Computed values

Calculations on a near-interface H-decorated B_C defect in the polar-face SiO₂/4H-SiC stack (interface 1 (SiO₂ on the silicon face, (0001), of 4H-SiC), 6.4 Å into the 4H-SiC) with HSE (remark: one site in one model; a metastable level; the passivant doesn't stay bonded at the defect; this method missed its lab check) yield a position of the -1/-2 charge transition level relative to the valence-band maximum of 4H-SiC of 2.10 eV.